Relaxed structures from a DFT study of an N vacancy near the interface of Si3N4 on GaN(1-100)

They can include metastable forms and reference structures, such as a clean host or a free molecule. Learned potentials proposed many of the starting structures, and made any amorphous part.

A periodic cell (Ga80H18N149Si50, net moment 1 μB), relaxed in r2SCAN:
297
Lattice="12.7344 0 0 0 10.3688 0 -0.7444 -0.0573 24.4299" pbc="T T T"
Ga 10.933 2.449 0.539
Ga 4.68 2.473 0.478
Ga 7.777 2.603 0.461
N 4.526 4.512 0.546
N 1.523 9.592 0.61
Ga 1.444 2.535 0.678
N 1.273 4.571 0.677
N 7.664 4.629 0.693
N 10.845 9.699 0.693
N 10.8 4.469 0.753
N 4.688 9.703 0.799
Ga 1.297 7.684 0.895
Ga 10.827 7.735 0.932
Ga 4.5 7.776 0.919
Ga 7.698 7.743 0.963
N 7.759 9.677 0.964
N 9.327 1.962 1.538
Ga 12.56 10.332 1.512
N 12.534 1.918 1.558
N 3.087 1.952 1.594
N 6.238 2.003 1.577
Ga 2.914 5.144 1.61
Ga 9.349 0.026 1.74
Ga 12.425 5.147 1.693
Ga 6.095 5.158 1.709
Ga 3.034 10.362 1.694
Ga 6.196 0.059 1.766
Ga 9.258 5.149 1.751
N 2.904 7.085 1.775
N 6.064 7.095 1.8
N 12.427 7.111 1.811
N 9.264 7.09 1.867
Ga 12.513 2.543 3.445
N 12.53 9.717 3.407
Ga 3.01 2.568 3.461
Ga 6.172 2.578 3.463
Ga 9.33 2.562 3.451
N 2.954 4.517 3.452
N 6.114 4.52 3.511
N 9.29 4.503 3.548
N 12.481 4.497 3.505
N 2.979 9.703 3.497
N 9.347 9.721 3.546
Ga 2.927 7.74 3.591
Ga 6.108 7.764 3.61
Ga 9.3 7.761 3.647
Ga 12.477 7.762 3.605
N 6.15 9.724 3.56
N 1.391 1.934 4.371
N 4.584 1.939 4.412
N 7.75 1.938 4.409
N 10.927 1.929 4.39
Ga 1.354 5.143 4.418
Ga 4.522 5.161 4.442
Ga 10.959 10.349 4.418
Ga 1.367 10.351 4.393
Ga 4.553 -0.01 4.457
Ga 7.75 -0.009 4.463
Ga 10.9 5.146 4.463
Ga 7.705 5.162 4.471
N 1.339 7.1 4.482
N 4.518 7.112 4.496
N 7.694 7.113 4.512
N 10.897 7.101 4.515
Ga 1.379 2.561 6.243
N 1.369 9.702 6.233
Ga 4.566 2.575 6.269
Ga 7.743 2.569 6.273
Ga 10.928 2.555 6.261
N 1.372 4.513 6.261
N 4.545 4.525 6.277
N 7.714 4.517 6.294
N 10.904 4.505 6.294
Ga 1.353 7.744 6.308
Ga 10.902 7.741 6.335
Ga 4.536 7.756 6.325
Ga 7.711 7.753 6.337
N 4.543 9.711 6.276
N 7.743 9.707 6.275
N 10.947 9.699 6.256
Ga 6.146 -0.01 7.17
N -0.205 1.918 7.189
N 2.968 1.935 7.188
N 6.152 1.943 7.212
N 9.339 1.923 7.194
Ga 9.306 5.144 7.226
Ga 12.51 5.136 7.199
Ga 2.956 5.157 7.209
Ga 6.131 5.163 7.227
N 2.943 7.11 7.222
N 6.122 7.115 7.245
N 9.3 7.097 7.237
N 12.5 7.091 7.219
Ga -0.202 10.334 7.189
Ga 2.945 10.35 7.181
Ga 9.348 10.339 7.167
Ga -0.197 2.535 9.049
Ga 2.978 2.584 9.035
Ga 9.341 2.553 9.049
N -0.216 4.486 9.037
Ga -0.249 7.725 9.042
Ga 2.946 7.758 9.045
N -0.186 9.68 9.027
N 2.956 9.712 9.014
N 6.15 9.725 8.98
N 9.34 9.68 8.98
Ga 6.16 2.594 9.068
N 2.98 4.533 9.056
N 6.141 4.537 9.066
N 9.288 4.501 9.066
Ga 9.281 7.727 9.071
Ga 6.13 7.771 9.075
Ga 4.564 0.035 9.87
Ga 7.755 -0.016 9.872
Ga 10.905 5.095 9.948
N 10.885 7.047 9.941
N 1.346 7.092 9.946
Ga 10.93 10.289 9.906
N 1.415 1.908 9.993
N 7.758 1.946 10.002
N 10.943 1.875 9.972
N 4.552 1.993 10.011
Ga 1.373 5.133 9.96
Ga 4.571 5.178 10.015
Ga 7.707 5.157 10.043
N 4.529 7.129 9.983
N 7.691 7.107 10.04
Ga 1.392 10.324 9.992
N 7.757 9.687 11.643
N 4.614 9.781 11.646
Ga 1.293 7.737 11.745
N 10.944 9.587 11.691
Ga 1.459 2.527 11.83
Ga 10.972 2.458 11.822
N 10.898 4.401 11.758
N 1.404 4.472 11.789
Ga 10.831 7.645 11.759
Ga 4.485 7.824 11.777
Ga 7.798 2.599 11.858
Ga 4.566 2.677 11.866
N 4.607 4.626 11.889
N 7.658 4.552 11.911
Ga 7.649 7.763 11.892
N 1.431 9.693 11.859
Ga 6.225 0.057 12.542
N -0.304 6.968 12.643
Ga 9.357 10.148 12.62
N 6.172 1.976 12.652
Ga -0.237 4.966 12.703
N 2.85 7.11 12.711
Ga -0.233 10.247 12.744
Ga 3.136 -0.031 12.764
N 9.383 1.736 12.799
N -0.096 1.851 12.751
Ga 9.331 4.962 12.789
Ga 2.94 5.174 12.763
N 9.27 6.945 12.775
N 5.998 7.378 12.94
N 3.037 1.932 12.98
Ga 6.122 5.305 13.037
H 6.164 2.155 13.659
H 11.971 9.892 14.136
Si 2.667 7.995 14.23
N 3.841 9.179 14.157
N 8.968 9.208 14.217
N -0.307 4.042 14.347
Si -0.298 7.43 14.307
N 9.3 3.886 14.382
N 3.164 4.353 14.421
Si 9.284 7.551 14.446
Si 5.456 8.564 14.351
N 6.37 9.982 14.375
Si 9.585 2.195 14.511
Si -0.103 2.38 14.452
Si 2.919 2.662 14.636
N 1.056 8.459 14.638
N 6.026 5.002 15
N 10.884 7.523 14.978
N 11.172 1.783 15.137
Si 7.875 10.049 15.187
N 1.411 2.133 15.389
N 0.285 6.291 15.43
H 11.175 0.853 15.54
Si 4.48 4.427 15.518
N 8.434 6.329 15.508
N 8.586 1.234 15.638
N 2.879 7.144 15.685
N 4.284 2.655 15.8
Si -0.361 4.825 15.839
N 5.584 7.581 15.751
Si 9.185 4.688 15.862
Si 6.772 6.315 16.029
H 10.94 7.302 15.965
Si 1.279 7.439 16.102
H 7.345 3.51 16.486
N 10.782 4.859 16.523
N 7.686 9.057 16.555
Si 4.204 7.113 16.67
H 6.71 8.813 16.695
N 2.242 0.079 16.897
N 8.272 3.559 16.91
N 4.262 5.373 16.989
Si 1.629 1.723 17.112
H 1.598 4.826 17.088
N 0.651 4.479 17.211
Si 8.672 1.876 17.304
Si 4.441 2.233 17.454
N 0.831 7.989 17.604
H 9.92 9.763 17.574
N 6.615 6.266 17.905
Si 8.544 9.467 17.948
Si 1.068 9.692 17.872
N 4.814 0.595 18.005
N 12.073 9.913 17.973
N 2.862 2.477 18.13
Si 10.871 5.34 18.133
N 3.868 8.097 18.064
Si 3.463 9.842 18.087
N 0.247 1.963 18.246
Si 5.377 5.097 18.244
N 7.762 0.669 18.325
N 10.122 2.081 18.302
N 5.605 3.296 18.256
N 10.943 7.029 18.349
Si 12.125 8.195 18.518
Si 11.53 1.013 18.729
Si 0.35 3.655 18.67
H 2.307 6.229 18.932
Si 6.225 0.289 19.03
N 9.345 5.133 18.992
N 8.478 8.075 18.962
N 11.583 4.2 19.23
Si 6.873 7.523 19.277
N 2.139 9.835 19.251
Si 9.964 3.507 19.408
Si 9.553 6.842 19.401
Si 3.452 7.019 19.382
N 6.052 9.02 19.42
N 4.751 5.854 19.701
Si 2.753 2.821 19.841
Si 5.762 2.791 19.923
N 1.553 4.085 19.861
H 7.458 4.388 19.915
N -0.068 8.376 20.125
H 5.373 8.955 20.176
N 11.146 0.426 20.416
N 5.99 1.2 20.503
N 4.27 3.294 20.539
Si 1.564 8.91 20.54
N 6.913 3.875 20.613
N 2.905 7.853 20.836
N 9.436 2.819 20.927
H 12.052 3.375 20.934
N 2.098 1.765 21.009
N 9.979 6.897 21.021
N 6.866 7.239 21.006
Si 4.766 4.832 21.11
H 10.673 6.177 21.24
H 7.152 6.313 21.297
Si 11.985 9.483 21.263
H 2.797 1.169 21.435
Si 1.645 4.833 21.38
N -0.647 2.549 21.519
Si 10.62 1.697 21.558
N 3.265 5.299 21.841
Si 8.014 3.247 21.879
N 0.883 9.618 21.946
Si 0.922 2.284 22.148
N 0.996 6.268 22.14
Si 2.596 6.914 22.222
Si 5.876 1.043 22.303
Si 9.782 7.843 22.393
Si 6.9 8.309 22.439
H 11.499 3.849 22.479
N 8.509 9.052 22.636
N 11.002 9.056 22.565
N 1.229 3.862 22.673
N 5.499 4.916 22.701
N 5.67 9.635 22.653
N 8.407 4.638 22.84
N 7.118 2.125 22.901
N 11.404 4.8 22.86
N 10.14 1.328 23.191
N 4.439 1.377 23.296
Si 0.283 5.144 23.397
Si 9.84 10.033 23.396
Si 4.023 5.329 23.488
Si 6.957 5.365 23.529
Si 1.417 10.146 23.455
Si 4.016 10.076 23.499
N 0.919 1.388 23.565
Si 9.917 5.161 23.587
N 3.507 6.972 23.647
N 6.84 7.065 23.641
N 9.88 6.825 23.73
H 0.147 6.764 24.034
H 6.959 9.884 24.411

A periodic cell (Ga80H18N149Si50, net moment 1 μB), relaxed in r2SCAN:
297
Lattice="12.7344 0 0 0 10.3688 0 -0.7444 -0.0573 24.4299" pbc="T T T"
Ga 10.945 2.441 0.534
Ga 4.685 2.469 0.473
Ga 7.781 2.596 0.451
N 4.54 4.495 0.546
N 1.505 9.591 0.639
Ga 1.467 2.501 0.659
N 1.28 4.529 0.691
N 7.666 4.62 0.691
N 10.854 9.686 0.697
N 10.803 4.46 0.768
Ga 1.339 7.671 0.814
N 4.682 9.701 0.799
Ga 10.853 7.717 0.922
Ga 4.519 7.769 0.926
Ga 7.708 7.73 0.956
N 7.76 9.667 0.966
N 9.334 1.953 1.54
Ga 12.572 10.323 1.503
N 3.103 1.943 1.614
N 12.54 1.909 1.559
N 6.248 1.997 1.586
Ga 2.923 5.13 1.591
Ga 9.354 0.014 1.728
Ga 9.259 5.144 1.743
Ga 12.443 5.144 1.684
Ga 6.093 5.151 1.696
Ga 3.029 10.356 1.681
Ga 6.192 0.054 1.754
N 2.915 7.069 1.774
N 6.085 7.088 1.819
N 12.456 7.105 1.802
N 9.28 7.084 1.863
Ga 12.52 2.541 3.431
Ga 9.336 2.56 3.441
N 12.532 9.716 3.414
Ga 3.019 2.566 3.458
Ga 6.179 2.576 3.457
N 2.961 4.514 3.454
N 6.12 4.519 3.511
N 9.294 4.5 3.549
N 12.487 4.495 3.508
N 2.983 9.699 3.498
N 9.351 9.718 3.545
Ga 2.929 7.734 3.574
Ga 6.118 7.762 3.611
Ga 9.31 7.757 3.636
Ga 12.492 7.758 3.584
N 6.154 9.723 3.561
N 1.395 1.933 4.373
N 4.592 1.938 4.418
N 7.758 1.938 4.411
N 10.933 1.928 4.389
Ga 1.362 5.143 4.409
Ga 4.527 5.162 4.435
Ga 1.372 10.348 4.385
Ga 10.964 10.347 4.411
Ga 4.556 10.356 4.45
Ga 7.754 -0.01 4.455
Ga 10.906 5.146 4.453
Ga 7.709 5.161 4.464
N 1.346 7.099 4.485
N 4.522 7.113 4.497
N 7.706 7.112 4.516
N 10.908 7.102 4.511
Ga 1.383 2.562 6.236
N 1.373 9.704 6.232
Ga 4.572 2.577 6.265
Ga 7.748 2.571 6.267
Ga 10.932 2.557 6.252
N 1.376 4.514 6.258
N 4.549 4.527 6.275
N 7.718 4.519 6.292
N 10.909 4.508 6.29
Ga 1.358 7.745 6.302
Ga 10.909 7.742 6.327
Ga 4.539 7.758 6.319
Ga 7.718 7.755 6.333
N 4.547 9.713 6.275
N 7.748 9.709 6.273
N 10.951 9.701 6.254
Ga 2.949 -0.017 7.177
Ga 6.151 -0.008 7.166
N -0.202 1.921 7.186
N 2.972 1.938 7.185
N 6.157 1.946 7.212
N 9.344 1.926 7.192
Ga -0.22 5.138 7.194
Ga 9.311 5.146 7.221
Ga 2.961 5.16 7.205
Ga 6.135 5.165 7.224
N 2.947 7.113 7.222
N 6.127 7.119 7.244
N 9.307 7.1 7.235
N 12.505 7.094 7.217
Ga -0.198 10.336 7.186
Ga 9.352 10.34 7.163
Ga -0.194 2.538 9.046
Ga 2.981 2.588 9.031
Ga 9.345 2.556 9.046
N -0.212 4.489 9.032
Ga -0.246 7.728 9.04
Ga 2.95 7.76 9.044
N -0.185 9.684 9.024
N 2.959 9.716 9.011
N 6.153 9.729 8.977
N 9.343 9.684 8.977
Ga 6.164 2.597 9.066
N 2.983 4.536 9.053
N 6.144 4.54 9.063
N 9.292 4.504 9.061
Ga 9.285 7.729 9.069
Ga 6.133 7.774 9.074
Ga 4.567 0.037 9.869
Ga 7.758 -0.014 9.873
Ga 10.909 5.098 9.947
N 1.349 7.096 9.944
N 10.888 7.05 9.937
Ga 10.932 10.292 9.906
N 1.417 1.912 9.989
N 7.762 1.949 9.998
N 10.946 1.878 9.968
N 4.554 1.997 10.007
Ga 1.376 5.136 9.96
Ga 4.575 5.181 10.015
Ga 7.71 5.16 10.042
N 4.533 7.132 9.981
N 7.695 7.111 10.037
Ga 1.395 10.326 9.99
N 7.76 9.689 11.641
N 4.616 9.784 11.642
Ga 1.295 7.739 11.748
N 10.945 9.589 11.689
Ga 1.459 2.529 11.831
Ga 10.974 2.46 11.824
N 10.899 4.403 11.753
N 1.406 4.474 11.784
Ga 10.831 7.647 11.76
Ga 4.488 7.827 11.781
Ga 7.801 2.602 11.86
Ga 4.568 2.68 11.868
N 4.609 4.627 11.884
N 7.66 4.555 11.907
Ga 7.652 7.765 11.894
N 1.432 9.696 11.853
Ga 6.227 0.056 12.544
N 6.175 1.977 12.649
N -0.303 6.966 12.634
Ga 9.36 10.15 12.626
N -0.095 1.853 12.747
Ga -0.236 4.965 12.706
N 2.853 7.111 12.707
Ga -0.23 10.249 12.747
Ga 3.138 -0.028 12.763
N 9.384 1.74 12.794
Ga 9.333 4.965 12.791
Ga 2.942 5.176 12.764
N 9.271 6.948 12.772
N 6.001 7.378 12.937
N 3.038 1.936 12.974
Ga 6.122 5.309 13.045
H 6.165 2.155 13.655
N 3.841 9.181 14.147
H 11.967 9.896 14.136
Si 2.669 7.996 14.232
N 8.966 9.21 14.219
N -0.31 4.043 14.346
Si -0.295 7.424 14.302
N 9.299 3.891 14.379
N 3.166 4.356 14.418
Si 9.282 7.552 14.449
Si 5.454 8.568 14.36
N 6.371 9.984 14.374
Si 9.583 2.2 14.515
Si -0.101 2.382 14.454
Si 2.919 2.668 14.643
N 1.055 8.458 14.623
N 6.022 5.011 14.999
N 10.886 7.52 14.969
N 11.171 1.783 15.129
Si 7.875 10.054 15.193
N 1.41 2.139 15.386
N 0.294 6.286 15.418
Si 4.477 4.434 15.525
N 8.429 6.335 15.506
H 11.173 0.864 15.557
N 8.584 1.241 15.636
N 2.88 7.158 15.691
N 4.284 2.662 15.801
Si -0.358 4.824 15.844
N 5.575 7.587 15.758
Si 9.184 4.692 15.864
Si 6.766 6.323 16.041
H 10.943 7.309 15.959
Si 1.276 7.442 16.099
H 7.337 3.517 16.466
N 10.783 4.859 16.52
N 7.681 9.064 16.559
Si 4.196 7.121 16.694
H 6.703 8.833 16.704
N 2.236 0.088 16.887
N 8.261 3.568 16.898
N 4.255 5.379 16.992
Si 1.625 1.731 17.122
H 1.598 4.838 17.097
N 0.652 4.486 17.218
Si 8.662 1.889 17.31
Si 4.437 2.242 17.463
N 0.811 7.999 17.588
H 9.909 9.774 17.576
N 6.603 6.272 17.91
Si 1.056 9.701 17.859
N 4.804 0.601 18.008
Si 8.536 9.476 17.957
N 12.06 9.924 17.955
N 2.858 2.491 18.13
Si 10.873 5.341 18.133
N 3.854 8.102 18.085
Si 3.451 9.847 18.089
N 0.24 1.974 18.247
N 7.75 0.679 18.325
N 10.115 2.099 18.295
N 5.599 3.308 18.263
Si 5.36 5.107 18.26
N 10.928 7.034 18.33
Si 12.107 8.204 18.507
Si 11.516 1.021 18.722
Si 0.362 3.666 18.691
H 2.29 6.242 18.947
Si 6.213 0.302 19.04
N 9.346 5.131 18.986
N 8.471 8.08 18.963
N 11.589 4.21 19.235
N 2.12 9.838 19.236
Si 6.865 7.531 19.283
Si 9.977 3.514 19.42
Si 9.547 6.842 19.396
Si 3.416 7.039 19.434
N 6.051 9.031 19.426
N 4.734 5.878 19.711
Si 2.762 2.836 19.848
Si 5.772 2.814 19.939
N 1.56 4.092 19.884
H 7.516 4.358 19.889
N -0.094 8.379 20.11
H 5.37 8.962 20.18
N 11.097 0.421 20.391
N 5.975 1.21 20.511
N 4.277 3.323 20.539
Si 1.538 8.925 20.531
N 6.977 3.844 20.589
N 9.475 2.827 20.944
N 2.844 7.859 20.88
N 2.134 1.757 20.995
H -0.625 3.334 20.969
N 9.985 6.888 21.014
N 6.869 7.239 21.005
Si 4.698 4.869 21.123
H 10.693 6.177 21.219
Si 11.964 9.501 21.235
H 2.797 1.081 21.349
H 7.077 6.292 21.289
Si 1.662 4.842 21.42
N -0.604 2.489 21.524
Si 10.638 1.688 21.559
Si 8.037 3.241 21.874
N 3.241 5.341 21.884
N 0.84 9.733 21.868
Si 0.971 2.231 22.165
N 0.932 6.22 22.159
Si 5.89 1.042 22.31
Si 2.448 7.085 22.402
Si 9.797 7.83 22.39
Si 6.908 8.301 22.441
H 11.482 3.767 22.492
N 8.521 9.036 22.644
N 11.01 9.052 22.558
N 1.248 3.818 22.689
N 5.511 4.892 22.679
N 5.692 9.634 22.658
N 7.142 2.115 22.903
N 8.413 4.624 22.85
N 11.389 4.713 22.877
N 10.153 1.319 23.2
N 4.47 1.373 23.321
Si 0.267 5.089 23.393
Si 1.434 10.04 23.426
Si 9.851 10.021 23.395
Si 4.035 5.331 23.473
Si 6.955 5.35 23.515
Si 4.021 10.069 23.482
N 0.998 1.33 23.583
Si 9.92 5.137 23.588
N 6.859 7.05 23.64
N 9.911 6.804 23.723
N 3.61 6.958 23.68
H 0.068 6.676 24.053
H 6.952 9.868 24.411

A periodic cell (Ga80H18N149Si50, charge +2, net moment 1 μB), relaxed in r2SCAN:
297
Lattice="12.7344 0 0 0 10.3688 0 -0.7444 -0.0573 24.4299" pbc="T T T"
Ga 4.652 2.424 0.363
Ga 7.738 2.606 0.442
Ga 1.342 2.383 0.516
N 4.492 4.482 0.491
Ga 10.88 2.444 0.569
N 4.615 9.656 0.637
N 1.187 4.524 0.652
N 7.636 4.631 0.667
N 1.27 9.52 0.719
N 10.815 9.677 0.738
N 10.746 4.436 0.778
Ga 1.215 7.582 0.944
Ga 4.42 7.731 0.854
Ga 7.641 7.734 0.95
Ga 10.791 7.692 1.013
N 7.702 9.662 0.952
N 3.003 1.899 1.427
N 9.273 1.941 1.537
N 6.178 1.978 1.522
Ga 2.877 5.093 1.547
Ga 2.943 10.31 1.522
N 12.477 1.885 1.558
Ga 6.102 0.034 1.708
Ga 6.031 5.124 1.655
Ga 12.373 5.097 1.716
N 6.004 7.069 1.741
Ga 12.459 10.307 1.667
Ga 9.27 0.012 1.75
Ga 9.196 5.129 1.76
N 2.855 7.039 1.773
N 12.358 7.042 1.88
N 9.208 7.071 1.862
Ga 2.95 2.524 3.363
Ga 6.118 2.558 3.418
N 2.906 4.473 3.396
N 2.923 9.69 3.389
Ga 9.281 2.545 3.456
Ga 12.473 2.524 3.45
N 6.073 4.501 3.469
N 9.247 4.483 3.549
N 12.439 4.466 3.521
N 6.088 9.698 3.502
N 9.297 9.699 3.544
N 12.46 9.679 3.488
Ga 2.886 7.721 3.564
Ga 6.052 7.734 3.566
Ga 9.249 7.739 3.655
Ga 12.432 7.72 3.656
N 1.359 1.904 4.335
N 4.52 1.916 4.342
N 7.691 1.917 4.382
N 10.88 1.909 4.385
Ga 1.33 5.115 4.403
Ga 4.474 5.131 4.402
Ga 1.347 10.322 4.379
Ga 4.488 10.333 4.395
Ga 7.681 10.337 4.437
Ga 7.65 5.142 4.457
Ga 10.854 5.123 4.473
N 1.313 7.074 4.486
N 4.473 7.087 4.469
N 7.636 7.095 4.49
N 10.838 7.077 4.533
Ga 10.891 10.331 4.455
Ga 1.354 2.541 6.22
Ga 4.524 2.555 6.223
N 1.345 4.492 6.243
N 4.511 4.505 6.24
N 1.346 9.683 6.216
N 4.503 9.696 6.225
N 7.702 9.69 6.249
Ga 10.894 2.541 6.262
Ga 7.702 2.553 6.254
N 7.68 4.501 6.277
N 10.873 4.488 6.297
Ga 1.329 7.724 6.311
Ga 4.503 7.738 6.301
Ga 7.67 7.736 6.324
N 10.906 9.68 6.273
Ga 10.862 7.723 6.354
Ga 6.103 10.343 7.143
N 2.94 1.919 7.162
N 6.107 1.929 7.179
N 9.298 1.91 7.179
N 12.504 1.904 7.17
Ga 2.932 5.14 7.195
Ga 6.094 5.146 7.21
Ga 9.27 5.13 7.224
Ga 12.487 5.121 7.195
N 2.919 7.094 7.214
N 6.084 7.1 7.23
N 9.256 7.083 7.236
N 12.472 7.077 7.216
Ga 2.921 10.333 7.166
Ga 9.301 10.324 7.165
Ga 12.508 10.318 7.182
Ga -0.211 2.527 9.04
Ga 9.319 2.545 9.041
Ga 2.96 2.574 9.017
Ga 6.135 2.584 9.046
N -0.23 4.478 9.03
N 2.963 4.522 9.04
N 6.123 4.527 9.048
Ga -0.264 7.716 9.045
Ga 2.931 7.746 9.041
N -0.2 9.673 9.015
N 2.941 9.702 8.997
N 6.127 9.716 8.955
N 9.317 9.672 8.973
N 9.274 4.493 9.062
Ga 9.259 7.718 9.075
Ga 6.107 7.76 9.065
Ga 4.547 0.025 9.861
Ga 7.73 -0.023 9.86
N 10.87 7.044 9.943
N 1.331 7.086 9.947
Ga 10.914 10.285 9.894
N 1.399 1.902 9.981
N 7.735 1.94 9.983
N 10.927 1.873 9.959
N 4.533 1.984 9.992
Ga 1.361 5.126 9.96
Ga 7.689 5.15 10.036
Ga 10.893 5.09 9.951
Ga 4.556 5.17 10.005
N 4.513 7.121 9.977
N 7.669 7.1 10.034
Ga 1.381 10.316 9.984
N 7.752 9.687 11.632
N 4.611 9.775 11.635
N 10.943 9.592 11.678
Ga 1.456 2.525 11.824
Ga 10.973 2.464 11.816
Ga 7.79 2.6 11.845
N 10.901 4.408 11.765
N 1.402 4.471 11.79
Ga 10.836 7.648 11.768
Ga 1.294 7.732 11.753
Ga 4.484 7.818 11.777
Ga 4.562 2.672 11.852
N 4.604 4.62 11.875
N 7.663 4.551 11.906
Ga 7.648 7.763 11.888
N 1.43 9.69 11.851
Ga 6.221 0.055 12.534
N 6.168 1.974 12.637
Ga 9.356 10.161 12.601
Ga -0.235 4.972 12.72
N -0.297 6.977 12.669
N 2.852 7.106 12.715
Ga -0.233 10.252 12.732
N 9.38 1.755 12.789
N -0.095 1.858 12.753
Ga 9.331 4.97 12.798
Ga 2.944 5.168 12.767
N 9.27 6.955 12.779
Ga 3.138 10.332 12.759
N 6.001 7.376 12.937
N 3.039 1.928 12.967
Ga 6.125 5.302 13.023
H 6.157 2.156 13.643
H 11.98 9.862 14.12
Si 2.689 7.99 14.238
N 3.857 9.178 14.153
N 8.992 9.237 14.207
Si -0.282 7.452 14.337
N 9.332 3.908 14.405
N -0.276 4.056 14.378
N 3.187 4.343 14.424
Si 9.295 7.576 14.447
Si 5.471 8.567 14.355
N 6.384 9.988 14.368
Si 9.599 2.214 14.502
Si -0.086 2.386 14.46
Si 2.941 2.653 14.632
N 1.084 8.47 14.665
N 6.048 5.004 14.98
N 10.891 7.542 14.992
N 11.183 1.785 15.131
Si 7.891 10.076 15.171
N 1.436 2.107 15.389
H 11.182 0.834 15.484
Si 4.512 4.415 15.516
N 0.287 6.325 15.488
N 8.453 6.346 15.515
N 8.596 1.274 15.634
N 2.914 7.137 15.694
N 4.307 2.641 15.797
N 5.613 7.592 15.766
Si 9.218 4.72 15.88
Si -0.332 4.84 15.872
Si 6.785 6.311 16.011
H 10.941 7.267 15.964
Si 1.324 7.456 16.125
N 7.731 9.073 16.536
N 10.805 4.909 16.568
Si 4.236 7.106 16.688
H 6.762 8.804 16.687
H 7.362 3.652 16.804
N 2.319 0.065 16.952
N 8.359 3.617 17.012
N 4.332 5.366 16.988
Si 1.678 1.708 17.107
H 1.639 4.806 17.093
N 0.689 4.472 17.233
Si 8.716 1.905 17.297
Si 4.479 2.215 17.45
H 9.992 9.806 17.491
N 0.95 8.006 17.66
N 6.675 6.249 17.914
Si 8.621 9.51 17.891
N 4.878 0.582 18.028
Si 1.167 9.72 17.951
N 12.155 9.921 18.001
N 2.899 2.453 18.136
N 3.904 8.047 18.114
Si 3.549 9.803 18.139
N 0.283 1.946 18.248
N 5.67 3.282 18.222
Si 10.937 5.39 18.176
N 7.837 0.685 18.303
N 10.174 2.117 18.296
Si 5.425 5.083 18.259
N 11.06 7.074 18.403
Si -0.487 8.224 18.507
Si 11.544 1.032 18.687
Si 0.398 3.637 18.69
H 2.407 6.04 18.735
N 8.576 8.136 18.933
Si 6.314 0.269 19.009
N 11.627 4.22 19.231
N 9.44 5.263 19.157
Si 6.987 7.507 19.225
N 2.235 9.833 19.341
Si 10.004 3.545 19.417
Si 3.429 6.868 19.368
Si 9.655 6.958 19.431
N 6.145 8.992 19.385
N 4.787 5.779 19.741
Si 2.782 2.712 19.863
Si 5.835 2.765 19.879
N 1.573 3.976 19.922
H 7.45 4.468 19.946
H 5.424 8.9 20.095
N 0.019 8.506 20.181
N 10.874 0.296 20.352
N 6.149 1.188 20.476
N 4.325 3.157 20.504
N 6.928 3.883 20.602
Si 1.672 8.887 20.629
N 2.766 7.579 20.775
N 9.435 2.842 20.916
H 12.051 3.3 20.866
N 2.133 1.609 21.033
H 11.3 6.868 21.022
N 7.177 7.196 20.961
N 10.471 7.483 20.956
Si 11.446 9.204 20.966
Si 4.713 4.716 21.127
N 12.074 2.345 21.202
H 6.797 6.315 21.274
Si 10.542 1.645 21.495
Si 1.677 4.678 21.476
H 2.862 1.128 21.553
Si 8.02 3.29 21.858
N 3.243 5.002 21.903
Si 0.825 2.055 22.034
Si 6.024 1.049 22.24
N 0.901 6.038 22.238
H 11.317 3.725 22.312
Si 2.187 7.242 22.386
Si 7.149 8.291 22.389
N 1.487 8.911 22.406
Si 10.027 7.841 22.583
N 8.798 9.033 22.629
N 6.025 9.652 22.625
N 1.12 3.587 22.689
N 5.5 4.997 22.683
N 11.377 9.198 22.748
N 11.317 4.583 22.844
N 8.408 4.676 22.822
N 7.166 2.173 22.899
N 4.528 1.264 23.208
N 10.124 1.36 23.18
Si 4.335 9.918 23.34
N 0.554 1.068 23.378
Si 0.2 4.866 23.368
Si 3.941 5.34 23.41
Si 0.41 9.757 23.432
Si 6.952 5.386 23.505
Si 9.935 10.091 23.483
Si 9.9 5.071 23.6
N 3.355 6.935 23.603
N 6.983 7.095 23.611
N 10.075 6.741 23.774
H 0.158 6.996 23.965
H 6.92 9.856 24.391
